| compound | symmetry | theory | result |
|---|---|---|---|
| AuGaTe2 | Ibam | r²SCAN+rVV10 | states at Fermi level with spin-orbit coupling 0.006 per eV per atom |
| orthorhombic InAuSr | Pnma, no. 62 | r²SCAN | states at Fermi level with spin-orbit coupling 0.40 per eV per atom |
| monoclinic Sn2Ag2Ba | C2/m, no. 12 | r²SCAN | states at Fermi level with spin-orbit coupling 0.35 per eV per atom |
| La2Pt9Ga | Cmmm | r²SCAN | states at Fermi level with spin-orbit coupling 0.52 per eV per atom |
| Mg2Ir5ZnB2 | P4/mbm | r²SCAN | states at Fermi level with spin-orbit coupling 0.33 per eV per atom; cohesive energy with spin-orbit coupling 5.41 eV/atom |
| monoclinic V5FrTe8 | C2/m, no. 12 | r²SCAN+rVV10 | states at Fermi level with spin-orbit coupling 0.34 per eV per atom |
| orthorhombic V2TaGe6 | C222, no. 21 | r²SCAN | states at Fermi level with spin-orbit coupling 0.38 per eV per atom |
| monoclinic BiPb2Tl3Se6 | C2/m, no. 12 | r²SCAN+rVV10 | states at Fermi level with spin-orbit coupling 0.47 per eV per atom |
| rhombohedral FeMn3W2 | R-3m, no. 166 | r²SCAN | states at Fermi level with spin-orbit coupling 0.74 per eV per atom; cohesive energy with spin-orbit coupling 4.77 eV/atom |
| orthorhombic SnIn2Ca3 | Cmmm, no. 65 | r²SCAN | states at Fermi level with spin-orbit coupling 0.27 per eV per atom |
| tetragonal Ga3Ir4NiLa2 | P-4m2, no. 115 | r²SCAN | states at Fermi level with spin-orbit coupling 0.51 per eV per atom |
| monoclinic ZnYbF4 | P21/c, no. 14 | r²SCAN | states at Fermi level with spin-orbit coupling 0.92 per eV per atom |